First-principles data

BaAl2GaSi (I4mm); GGA-PBEsol (remark: doubtful: the cell and its end members may not have kept one structure); E_mix (ref. BaGa3Si and BaAl3Si, both I4mm) -28.84 meV per atom